Calculated properties

Ga2Se2S (space group I4_1md), absolute temperature 300 K by r2SCAN+rVV10 => phonon frequency below which 50% of the heat is carried 29 1/cm, phonon frequency below which 90% of the heat is carried 137 1/cm
AgCuGa2O4 (space group P-6m2), at 600 K by DFT (r2SCAN) => phonon frequency below which 50% of the heat is carried 87 1/cm, phonon frequency below which 90% of the heat is carried 238 1/cm
BaMnB2O5 (space group P2_1/c), absolute temperature 600 K by r2SCAN+U => phonon frequency below which 50% of the heat is carried 44 1/cm, phonon frequency below which 90% of the heat is carried 125 1/cm
Ba3Hf2O5S2 (space group I4/mmm), absolute temperature 600 K by DFT (r2SCAN) => phonon frequency below which 50% of the heat is carried 63 1/cm, phonon frequency below which 90% of the heat is carried 266 1/cm
BaFe2(P2O7)2 (space group P-1), at 600 K by r2SCAN+U => phonon frequency below which 50% of the heat is carried 70 1/cm, phonon frequency below which 90% of the heat is carried 294 1/cm
LiAlSi2O6 (space group C2/c), at 300 K by DFT (r2SCAN) => phonon frequency below which 50% of the heat is carried 96 1/cm, phonon frequency below which 90% of the heat is carried 428 1/cm
cotunnite-type BaH2, absolute temperature 300 K by DFT (r2SCAN) => phonon frequency below which 50% of the heat is carried 58 1/cm, phonon frequency below which 90% of the heat is carried 96 1/cm
Ba2BiAlO6 (space group Fm-3m), at 300 K by DFT (r2SCAN) => phonon frequency below which 50% of the heat is carried 76 1/cm, phonon frequency below which 90% of the heat is carried 261 1/cm